Within DFT-PBEsol, YTlBr₄ in Cmmm, #65 (ε = +2.25% along [001], all other strain components zero) is found to have a strain energy per atom of 1.878 meV atom⁻¹ and a uniaxial tensile stress (negative in compression) of 0.752 GPa.
ordered AlP₀.₅Sb₀.₅ in R3m, #160 (pressurized to 1 GPa) was studied in RPBE, where its calculated VBM–CBM gap equals 0.4 eV.